First-principles data

Q: What does PBEsol give for LaYSb₂Te₂ (P4mm)?
A: The cell parameter a is 4.288 angstrom and the cell length c is 9.345 angstrom.

Task: estimate the PBE result for the neutral V_Cu defect (site 2 of 2) in Cu₄LaCaGe₄ (C2/m) (pure-element reservoirs, 30-atom supercell).
Answer: defect formation enthalpy ΔHf 0.80 eV

Q: What does SevenNet-0 (machine-learned potential) give for Ni3AgIn8 (P422)?
A: The vt (polycrystal) is 1.056 km s⁻¹ and the ΘD (elastic) is 130.8 K.

Task: estimate the MACE-MPA-0 (machine-learned potential) result for Cu₃Pt₂Co₃ (P4̄m2).
Answer: shear modulus (VRH average) 71.08 GPa, VRH-averaged elastic modulus E 187.6 GPa, stiffness matrix element C11 222.3 GPa, stiffness matrix element C12 144.6 GPa, stiffness matrix element C13 146.5 GPa and stiffness matrix element C33 241.3 GPa

Q: What does PBE+D3(BJ) give for the (001) surface of Cu3Al2 (C2/m) (4.2 Å film)?
A: The work function Φ is 4.41 eV.

Q: What does PBEsol give for the (311) surface plane of bcc Mo (4.7 Å thin film)?
A: The work function Φ is 4.02 eV.
As measured, Mo (bcc, Im-3m) has a work function of 4.6 eV.

Task: estimate the PBE result for a neutral H interstitial in Ag5Pb2O6 (P-31m) (26-atom cell).
Answer: electronic DOS in a window of about ±0.4 eV centered on the Fermi energy 0.148 states/eV per atom

Q: What does PBEsol give for the (110) surface plane of Heusler compound Ru₂CrSi (4.1 Å thin film) (remark: not the ground state)?
A: The mean NN distance is 2.467 angstrom, the film thickness t from the outermost nuclear positions is 2.156 angstrom and the shortest interatomic distance d_min is 2.466 angstrom.